Computed values

When gaseous Hf(OMe)4(OH2) is calculated with PBE0-D3(BJ), the shortest Hf-O distance (centre to ligand) is 1.914 Å, the longest Hf-O distance (centre to ligand) is 2.408 Å, the intrinsic atomic orbital charge on the central Hf is 1.59 e and the Bader charge on the central Hf is 2.70 e.
When gaseous HfO(OH) (name: hydroxooxohafnium) is calculated with ωB97X-D3(BJ), the shortest Hf-O distance (center to ligand) is 1.749 Å, the longest Hf-O distance (center to ligand) is 1.941 Å and the O-Hf-O angle is 111 degrees.
When gaseous Hf(OMe)4(CO) (name: carbonyltetramethoxohafnium) is calculated with ωB97X-D3(BJ), the shortest Hf-O distance (center to ligand) is 1.928 Å, the longest Hf-O distance (center to ligand) is 1.940 Å, the Hf-C distance (center to ligand) is 2.914 Å, the smallest C-Hf-O angle is 68 degrees, the largest C-Hf-O angle is 175 degrees and the smallest O-Hf-O angle is 106 degrees.
We ran PBE0-D3(BJ) on gaseous Hf(OMe)3(OSiMe3) and found that its shortest Hf-O distance (centre to ligand) is 1.913 Å, its longest Hf-O distance (centre to ligand) is 1.937 Å, its intrinsic atomic orbital charge on the central Hf is 1.59 e and its Bader charge on the central Hf is 2.69 e.